Simulation summary

LC-ωPBE-D3(BJ)/SMD//B3LYP-D4 run on OH⁻ attack on an In(OH)2(H2O)-AsH2 cluster representing InAs with In–As bond rupture in aqueous medium, 1 further explicit water, etchant at 1 mol/L, hydrolysis (remark: this method missed its lab check; the metal has fewer neighbors than in many solids, so may react far more easily than its film; the metal may hold too few waters; with so few waters the barrier may be far off; ωB97M-V's barriers on metals are below measured ones) finished: ΔG‡ at 25 °C (maximum rise in G from the reactants or any prior minimum) = 105.4 kJ/mol, log10 of the reaction rate per bond in 1/s from the Eyring equation at 25 °C with 1 M etchant = -5.7
LC-ωPBE-D3(BJ)/SMD//B3LYP-D4 run on the aqueous cleavage of the B-O bond of BF2-OSi(OH)3 (a cluster model of borosilicate glass) by HO2⁻ (keeping its O-O bond), 3 further explicit waters, etchant at 1 mol/L, associative path (remark: this method missed its lab check; rough, as its top isn't a saddle) finished: ΔG‡ at 25 °C (maximum rise in G from the reactants or any prior minimum) = 115.9 kJ/mol, log10 of the reaction rate per bond in 1/s from the Eyring equation at 25 °C with 1 M etchant = -7.5
ωB97M-V/C-PCM//B3LYP-D4 run on Ge–Ge bond scission in the Ge model cluster Ge(GeH3)(OH)2–GeH3 by F⁻(aq), plus 4 explicit H2O, etchant conc. 1 M, proceeding associatively (remark: this method missed its lab check; ωB97M-V's barriers for Ge and SiGe are far above those from measured etch rates) finished: ΔG‡ at 25 °C (maximum rise in G from the reactants or any prior minimum) = 95.1 kJ/mol, log10 of the reaction rate per bond in 1/s from the Eyring equation at 25 °C with 1 M etchant = -3.9
LC-ωPBE-D3(BJ)/SMD//B3LYP-D4 run on aqueous oxidation of the Si-P bond of Si(OH)3-PH2 (a cluster model of phosphorus-doped silicon) by peracetic acid, with 3 extra water molecules treated explicitly, 1 mol L⁻¹ etchant, oxidation via a multistep mechanism (remark: this method missed its lab check; B3LYP-D4 and ωB97M-V disagree, so the saddle may be misplaced) finished: ΔG‡ at 25 °C (maximum rise in G from the reactants or any prior minimum) = 105.9 kJ/mol, log10 of the reaction rate per bond in 1/s from the Eyring equation at 25 °C with 1 M etchant = -5.8
LC-ωPBE-D3(BJ)/SMD//B3LYP-D4 run on reaction in water of the OH⁻ anion with the silicon nitride model compound Si(OH)3-NHSiH3 to break the Si–N bond, no extra explicit waters, [etchant] = 1 mol/L, by an associative mechanism (remark: this method missed its lab check; with so few waters the barrier may be far off; ωB97M-V's Si-N barriers are far below those from measured etch rates) finished: ΔG‡ at 25 °C (maximum rise in G from the reactants or any prior minimum) = 78.4 kJ/mol, log10 of the reaction rate per bond in 1/s from the Eyring equation at 25 °C with 1 M etchant = -0.9
LC-ωPBE-D3(BJ)/SMD//B3LYP-D4 run on the aqueous cleavage of the Cd-Te bond of Cd(OH)(H2O)2-TeH (a cluster model of CdTe) by H3PO4, 3 further explicit waters, etchant at 1 mol/L, a path on which the metal first binds the new group (remark: this method missed its lab check; the metal has fewer neighbors than in many solids, so may react far more easily than its film; the metal may hold too few waters; ωB97M-V's barriers on metals are below measured ones) finished: ΔG‡ at 25 °C (maximum rise in G from the reactants or any prior minimum) = 56.1 kJ/mol, log10 of the reaction rate per bond in 1/s from the Eyring equation at 25 °C with 1 M etchant = 3.0
PBE0-D3(BJ)/SMD//B3LYP-D4 run on aqueous Ge–Ge hydrolysis of the germanium model cluster Ge(GeH3)(OH)2–GeH3, in neat water with 2 additional explicit waters, direct route without adduct formation (remark: this method missed its lab check; ωB97M-V's barriers for Ge and SiGe are far above those from measured etch rates) finished: ΔG‡ at 25 °C (maximum rise in G from the reactants or any prior minimum) = 141.3 kJ/mol, log10 of the reaction rate per bond in 1/s from the Eyring equation for pure water at 25 °C = -12.0
ωB97M-V/SMD//B3LYP-D4 run on silicon-germanium bond oxidation by an aqueous etchant of H2O2 plus HCl in the SiH(GeH3)2-GeH3 cluster used to model SiGe, +3 explicit H2O, [preassociated etchant] = 1 M, one-step oxidation (remark: this method missed its lab check; ωB97M-V's barriers for Ge and SiGe are far above those from measured etch rates) finished: ΔG‡ at 25 °C (maximum rise in G from the reactants or any prior minimum) = 141.2 kJ/mol, log10 k (Eyring, per bond, k in s⁻¹, 25 °C, 1 M preassociated etchant) = -11.9
LC-ωPBE-D3(BJ)/SMD//B3LYP-D4 run on the aqueous cleavage of the Cd-Se bond of Cd(OH)(H2O)2-SeH (a cluster model of CdSe) by water, 3 further explicit waters, in pure water, hydrolysis (remark: this method missed its lab check; the metal has fewer neighbors than in many solids, so may react far more easily than its film; the metal may hold too few waters; ωB97M-V's barriers on metals are below measured ones) finished: ΔG‡ at 25 °C (maximum rise in G from the reactants or any prior minimum) = 54.5 kJ/mol, log10 of the reaction rate per bond in 1/s from the Eyring equation for pure water at 25 °C = 3.2
ωB97M-V/C-PCM//B3LYP-D4 run on Ge–Si bond oxidation in GeH2(SiH3)-SiH3 (SiGe cluster model) by aqueous H2O2, +6 explicit H2O, 1 M etchant, 1-step oxidation, alternative to the lowest route found (remark: this method missed its lab check; ωB97M-V's barriers for Ge and SiGe are far above those from measured etch rates) finished: ΔG‡ at 25 °C (maximum rise in G from the reactants or any prior minimum) = 133.6 kJ/mol
LC-ωPBE-D3(BJ)/SMD//B3LYP-D4 run on acid hydrolysis of the Si–Ge bond in the SiGe cluster model Si(OH)3-GeH3 by aqueous H3O⁺, plus 3 explicit H2O, etchant conc. 1 M, proceeding associatively (remark: this method missed its lab check; probably too high, as the hydronium must stay beside the bond; ωB97M-V's barriers for Ge and SiGe are far above those from measured etch rates) finished: ΔG‡ at 25 °C (maximum rise in G from the reactants or any prior minimum) = 141.4 kJ/mol, log10 of the reaction rate per bond in 1/s from the Eyring equation at 25 °C with 1 M etchant = -12.0
PBE0-D3(BJ)/SMD//B3LYP-D4 run on cleavage of the Si–O bond in SiH(CH3)2-OSiH3 (a model cluster for a silylated oxide or low-k dielectric) by aqueous OH⁻, plus 3 explicit H2O, etchant conc. 1 M, proceeding associatively (remark: this method missed its lab check) finished: ΔG‡ at 25 °C (maximum rise in G from the reactants or any prior minimum) = 60.2 kJ/mol, log10 of the reaction rate per bond in 1/s from the Eyring equation at 25 °C with 1 M etchant = 2.3
PBE0-D3(BJ)/SMD//B3LYP-D4 run on aqueous Si-N bond scission in Si(NHSiH3)F2-NHSiH3 (a cluster representing silicon nitride) by H3PO4 in the presence of H3O⁺, microsolvated by 3 additional H2O, c(preassociated etchant) = 1 mol/L, competing associative path, not the lowest path found (remark: this method missed its lab check; ωB97M-V's Si-N barriers are far below those from measured etch rates) finished: ΔG‡ at 25 °C (maximum rise in G from the reactants or any prior minimum) = 55.9 kJ/mol
ωB97M-V/C-PCM//B3LYP-D4 run on the aqueous cleavage of the Si-N bond of SiF3-N(SiH3)2 (a cluster model of silicon nitride) by acid hydrolysis with H3O⁺, 4 further explicit waters, etchant at 1 mol/L, associative path (remark: this method missed its lab check; probably too high, as the hydronium must stay beside the bond; ωB97M-V's Si-N barriers are far below those from measured etch rates) finished: ΔG‡ at 25 °C (maximum rise in G from the reactants or any prior minimum) = 63.1 kJ/mol, log10 of the reaction rate per bond in 1/s from the Eyring equation at 25 °C with 1 M etchant = 1.7
r²SCAN-D4/SMD//B3LYP-D4 run on aqueous cleavage of the Si-O bond of SiF-O at a corner of the prism Si6O9, on the edge between its two triangles, whose other corners bear H (a cluster model of SiO2) by F⁻, plus 3 explicit H2O, etchant conc. 1 M, proceeding associatively (remark: this method missed its lab check) finished: ΔG‡ at 25 °C (maximum rise in G from the reactants or any prior minimum) = 39.6 kJ/mol, log10 of the reaction rate per bond in 1/s from the Eyring equation at 25 °C with 1 M etchant = 5.9
LC-ωPBE-D3(BJ)/SMD//B3LYP-D4 run on reaction of the NH2O⁻ ion with SiH2(GeH3)-H (a cluster model of SiGe) in water that breaks the Si-H bond, plus 3 explicit H2O, etchant conc. 1 M, proceeding associatively (remark: this method missed its lab check) finished: ΔG‡ at 25 °C (maximum rise in G from the reactants or any prior minimum) = 74.5 kJ/mol, log10 of the reaction rate per bond in 1/s from the Eyring equation at 25 °C with 1 M etchant = -0.3
PBE0-D3(BJ)/SMD//B3LYP-D4 run on OH⁻ attack on a SiH2(GeH3)-GeH3 cluster representing SiGe with Si–Ge bond rupture in aqueous medium, 1 further explicit water, etchant at 1 mol/L, an alternative to the lowest path found, direct path with no adduct (remark: this method missed its lab check; with so few waters the barrier may be far off; ωB97M-V's barriers for Ge and SiGe are far above those from measured etch rates) finished: ΔG‡ at 25 °C (maximum rise in G from the reactants or any prior minimum) = 46.0 kJ/mol
PBE0-D3(BJ)/SMD//B3LYP-D4 run on Si–Si scission by NH2O⁻(aq) at Si(OH)2-Si in a Si(100) cluster model (edge site, H-terminated Si10 cage), plus 3 explicit H2O, etchant conc. 1 M, proceeding associatively (remark: this method missed its lab check) finished: ΔG‡ at 25 °C (maximum rise in G from the reactants or any prior minimum) = 51.1 kJ/mol, log10 of the reaction rate per bond in 1/s from the Eyring equation at 25 °C with 1 M etchant = 3.8
r²SCAN-D4/SMD//B3LYP-D4 run on the aqueous cleavage of the Si-F bond of Si(SiH3)3-F (a cluster model of silicon after a halogen's etch) by water, 1 further explicit water, in pure water, direct path with no adduct (remark: this method missed its lab check) finished: ΔG‡ at 25 °C (maximum rise in G from the reactants or any prior minimum) = 88.9 kJ/mol, log10 of the reaction rate per bond in 1/s from the Eyring equation for pure water at 25 °C = -2.8
ωB97M-V/SMD//B3LYP-D4 run on the aqueous cleavage of the Ga-O bond of GaF2(H2O)-OGa(OH)2(H2O) (a cluster model of Ga2O3) by HF, 3 further explicit waters, etchant at 1 mol/L, a path on which the metal first binds the new group (remark: this method missed its lab check; the metal has fewer neighbors than in many solids, so may react far more easily than its film; the metal may hold too few waters; ωB97M-V's barriers on metals are below measured ones; forms with a further bridge, which can be much lower, were left out) finished: ΔG‡ at 25 °C (maximum rise in G from the reactants or any prior minimum) = 44.9 kJ/mol, log10 of the reaction rate per bond in 1/s from the Eyring equation at 25 °C with 1 M etchant = 4.9
ωB97M-V/SMD//B3LYP-D4 run on Si–Si bond scission by HF2⁻ in water for the silicon model cluster SiH(SiH3)2–SiH3, no explicit water beyond the model, etchant concentration 1 mol·L⁻¹, secondary associative path (not the lowest found) (remark: this method missed its lab check; with so few waters the barrier may be far off) finished: ΔG‡ at 25 °C (maximum rise in G from the reactants or any prior minimum) = 88.5 kJ/mol
ωB97M-V/C-PCM//B3LYP-D4 run on aqueous-phase hydrolysis of the Si-O linkage by water in the Si(OSiH3)F2-OSiH3 cluster representing SiO2, 1 further explicit water, in pure water, an alternative to the lowest path found, associative path (remark: this method missed its lab check) finished: ΔG‡ at 25 °C (maximum rise in G from the reactants or any prior minimum) = 84.0 kJ/mol
ωB97M-V/SMD//B3LYP-D4 run on H2PO4⁻ attack on an Al(OH)2(H2O)-OAl(OH)2(H2O) cluster representing Al2O3 with Al–O bond rupture in aqueous medium, with 3 more explicit water molecules and 1 mol dm⁻³ etchant, entering group attaches to the metal first, not the most favourable route found (remark: this method missed its lab check; the metal has fewer neighbors than in many solids, so may react far more easily than its film; the metal may hold too few waters; ωB97M-V's barriers on metals are below measured ones; forms with a further bridge, which can be much lower, were left out) finished: ΔG‡ at 25 °C (maximum rise in G from the reactants or any prior minimum) = 33.6 kJ/mol
LC-ωPBE-D3(BJ)/SMD//B3LYP-D4 run on the aqueous cleavage of the Mo-N bond of MoO2(OH)-NHMoO2OH (a cluster model of the oxidised surface of a nitride of Mo) by HF2⁻, 3 further explicit waters, etchant at 1 mol/L, an alternative to the lowest path found, a path on which the metal first binds the new group (remark: this method missed its lab check; the metal has fewer neighbors than in many solids, so may react far more easily than its film; the metal may hold too few waters; ωB97M-V's barriers on metals are below measured ones; forms with a further bridge, which can be much lower, were left out) finished: ΔG‡ at 25 °C (maximum rise in G from the reactants or any prior minimum) = 35.4 kJ/mol
PBE0-D3(BJ)/SMD//B3LYP-D4 run on OH⁻ attack on an Al(OH)2(H2O)-AsH2 cluster representing AlAs with Al–As bond rupture in aqueous medium, 3 more waters included explicitly, 1 mol dm⁻³ etchant, proceeds by hydrolysis (remark: this method missed its lab check; the metal has fewer neighbors than in many solids, so may react far more easily than its film; the metal may hold too few waters; ωB97M-V's barriers on metals are below measured ones) finished: ΔG‡ at 25 °C (maximum rise in G from the reactants or any prior minimum) = 24.4 kJ/mol, log10 of the reaction rate per bond in 1/s from the Eyring equation at 25 °C with 1 M etchant = 8.5
LC-ωPBE-D3(BJ)/SMD//B3LYP-D4 run on scission of the Ge–O linkage in Ge(GeH3)2(OH)–OGeH3 (cluster representing the native oxide on Ge) by HCl in water, 3 additional explicit water molecules, 1 M preassociated etchant, associative pathway (remark: this method missed its lab check) finished: ΔG‡ at 25 °C (maximum rise in G from the reactants or any prior minimum) = 20.5 kJ/mol, log10 k (Eyring, per bond, k in s⁻¹, 25 °C, 1 M preassociated etchant) = 9.2
r²SCAN-D4/SMD//B3LYP-D4 run on Si–H oxidation in SiH2(SiH3)–H (Si cluster model) by H2SO5(aq), +3 explicit H2O, [preassociated etchant] = 1 M, one-step oxidation (remark: this method missed its lab check; B3LYP-D4 and ωB97M-V disagree, so the saddle may be misplaced) finished: ΔG‡ at 25 °C (maximum rise in G from the reactants or any prior minimum) = 77.5 kJ/mol, log10 k (Eyring, per bond, k in s⁻¹, 25 °C, 1 M preassociated etchant) = -0.8
ωB97M-V/SMD//B3LYP-D4 run on the aqueous oxidation of the Si-H bond of SiH3-H by ClO⁻, 3 further explicit waters, etchant at 1 mol/L, an alternative to the lowest path found, one-step oxidation (remark: this method missed its lab check; only the oxidant's O transfer was searched, and its Cl transfer may be much faster) finished: ΔG‡ at 25 °C (maximum rise in G from the reactants or any prior minimum) = 98.3 kJ/mol
ωB97M-V/SMD//B3LYP-D4 run on NH3-aided aqueous reaction of water with the SiGe model cluster SiH(GeH3)(OH)-GeH3 that breaks the Si–Ge bond, plus 3 explicit H2O, etchant conc. 1 M, proceeding associatively (remark: this method missed its lab check; ωB97M-V's barriers for Ge and SiGe are far above those from measured etch rates) finished: ΔG‡ at 25 °C (maximum rise in G from the reactants or any prior minimum) = 49.8 kJ/mol, log10 of the reaction rate per bond in 1/s from the Eyring equation at 25 °C with 1 M etchant = 4.1, log10 of the dilute-limit bimolecular TST rate constant per bond in M⁻¹ s⁻¹ at 25 °C = 4.1
ωB97M-V/C-PCM//B3LYP-D4 run on Si–O bond-breaking reaction in H3PO4-assisted aqueous hydrolysis of a low-k organosilicate, modeled by the Si(CH3)F2-OSiH3 cluster, plus 3 explicit H2O, etchant conc. 1 M, proceeding associatively (remark: this method missed its lab check) finished: ΔG‡ at 25 °C (maximum rise in G from the reactants or any prior minimum) = 62.9 kJ/mol, log10 of the reaction rate per bond in 1/s from the Eyring equation at 25 °C with 1 M etchant = 1.8
PBE0-D3(BJ)/SMD//B3LYP-D4 run on aqueous-phase scission of the titanium–oxygen bond in Ti(OH)2F-OTi(OH)3 (a molecular model for TiO2) by HCl, 3 further explicit waters, etchant at 1 mol/L, its parts already together, a second alternative to the lowest path found, a path on which the metal first binds the new group (remark: this method missed its lab check; the metal has fewer neighbors than in many solids, so may react far more easily than its film; the metal may hold too few waters; ωB97M-V's barriers on metals are below measured ones; forms with a further bridge, which can be much lower, were left out) finished: ΔG‡ at 25 °C (maximum rise in G from the reactants or any prior minimum) = 37.1 kJ/mol
ωB97M-V/SMD//B3LYP-D4 run on wet-etch scission of the Si-O bond in the silicon oxynitride cluster Si(NH2)(OH)2-OSiH3 by HF plus HCl, 3 additional explicit water molecules, 1 M preassociated etchant, associative pathway (remark: this method missed its lab check; probably overstates the barrier, as another protonated group would leave first) finished: ΔG‡ at 25 °C (maximum rise in G from the reactants or any prior minimum) = 35.9 kJ/mol, log10 k (Eyring, per bond, k in s⁻¹, 25 °C, 1 M preassociated etchant) = 6.5